DFT results

Zn$_{4}$Pd$_{2}$Ba$_{3}$ (C2/m) by DFT (r2SCAN) -> colour CIELAB (L*) 81, colour CIELAB (a*) 0.00, colour CIELAB (b*) 9, colour CIELAB (C*) 9
Ba2Co2ClF7 (P21/m) by r²SCAN+U -> effective density of valence states at 300 K 7.9e+20 per cm³, distance to the next valence band of its spin 0.00 eV, distance to the valence top of the other spin 0.07 eV
Sr(OH)Cl·4H$_{2}$O (P$\bar{1}$) by r²SCAN+rVV10 -> quadrupole coupling size (Cl) 2.37 MHz, highest NQR line (Cl) 1.19 MHz
Cd2SiAs4 (Pnma) by DFT (r2SCAN) -> nearest neighbours (Si–As) 2.35 Å, nearest neighbours (Cd–As) 2.69 Å
orthorhombic TiEu$_{2}$O$_{5}$ by DFT (r2SCAN) -> electrons per atom (filled shells, O 2p) 4.8, band centre from the valence band top (filled shells, O 2p) -2.68 eV
double perovskite IrMgSm$_{2}$O$_{6}$ by DFT (r2SCAN) -> distance to the next valence band of its spin 0.00 eV
La6Ru2RhPt (R3) by DFT (r2SCAN) -> electrons per atom (filled shells, Rh 4d) 8.4, band centre from the Fermi level (filled shells, Rh 4d) -2.61 eV, electrons per atom (filled shells, Pt 5d) 8.9, band centre from the Fermi level (filled shells, Pt 5d) -3.77 eV
Ac$_{2}$O$_{2}$S (P$\bar{3}$m1) by DFT (r2SCAN) -> electron effective mass 0.48 electron masses
Co$_{5}$NiMgO$_{12}$ (P1) by r²SCAN+U+rVV10 -> nearest neighbours (Co–O) 1.83 Å, nearest neighbours (Ni–O) 1.84 Å, nearest neighbours (Mg–O) 2.09 Å
Ir$_{3}$Nb$_{2}$Zr$_{3}$ (P6$_{3}$/mcm) by DFT (r2SCAN) -> absorption of a small sphere in water (400 to 700 nm) 11 μm²/μm³, absorption of a small sphere in water (700 to 1350 nm) 4.0 μm²/μm³
AlRu$_{5}$Nb$_{2}$Si$_{2}$ (P4/mbm) by DFT (r2SCAN) -> interband ε2 (3 eV) 24, interband ε2 (5 eV) 9.2
Mo$_{5}$W (C2/m) by DFT (r2SCAN) -> elastic constant (C44) 169 GPa, elastic constant (C55) 113 GPa, elastic constant (C66) 114 GPa, elastic constant (C15) 0.7 GPa, elastic constant (C25) -0.4 GPa, elastic constant (C35) 2.1 GPa
In$_{3}$CuPt$_{2}$Y$_{3}$ (P$\bar{6}$2m) by DFT (r2SCAN) -> calculated band gap with spin-orbit coupling 0.00 eV
AlMgBa (I4/mmm) by DFT (r2SCAN) -> permittivity at 633 nm (ε1) -4.1, permittivity at 633 nm (ε2) 21
Ni6AlSb (P4/mmm) by DFT (r2SCAN) -> electrons per atom (filled shells, Sb 5p) 3.5, band centre from the Fermi level (filled shells, Sb 5p) -5.50 eV
Os$_{2}$Na$_{2}$O$_{7}$ (Imma), 189Os Mössbauer spectrum by DFT (r2SCAN) -> mean isomer shift against a source of ¹⁸⁹Ir -0.90 mm/s
RbTl2MnCl6 (P21/c) by r²SCAN+U+rVV10 -> formation energy -1.42 eV per atom
La$_{5}$CS$_{4}$ (I4/m) by DFT (r2SCAN) -> absorption of a small sphere in water (400 to 700 nm) 17 μm²/μm³, absorption of a small sphere in water (700 to 1350 nm) 26 μm²/μm³
C$_{2}$H$_{8}$BrN (C2/c) by r²SCAN+rVV10 shifted to the HSE06 gap -> onset of direct absorption at 1 per μm 6.32 eV, calculated onset above band gap 0.22 eV, onset of direct absorption at 10 per μm 6.58 eV, direct absorption at 589 nm 0.00 per μm, efficiency of an ideal solar cell 0.5 μm thick by direct absorption 0.0 %
Na$_{2}$YCO$_{3}$F$_{3}$ (Pbca) by DFT (r2SCAN) -> electron effective mass 0.75 electron masses
C$_{17}$H$_{15}$NNiO$_{5}$S (P$\bar{1}$) by r²SCAN+rVV10 -> electrons per atom (filled shells, C 2p) 2.7, band centre from the valence band top (filled shells, C 2p) -5.40 eV, electrons per atom (filled shells, O 2p) 4.7, band centre from the valence band top (filled shells, O 2p) -4.19 eV, electrons per atom (filled shells, S 3p) 3.9, band centre from the valence band top (filled shells, S 3p) -2.96 eV
OsAlPbO$_{6}$ (P312) by r²SCAN shifted to the HSE06 gap -> calculated onset above band gap 0.27 eV, onset of direct absorption at 10 per μm 1.11 eV, direct absorption at 589 nm 42 per μm, efficiency of an ideal solar cell 0.5 μm thick by direct absorption 16.2 %
Ca$_{2}$CrO$_{7}$P (Cm) by r²SCAN+U -> electron mass (along c) 1.7 m_e, electron mass (normal to the bc plane) 11 m_e, electron mass (along b) 46 m_e
IrMgLa$_{4}$ (F$\bar{4}$3m), 193Ir Mössbauer spectrum by DFT (r2SCAN) -> isomer shift against Ir metal (Ir) 2.76 mm/s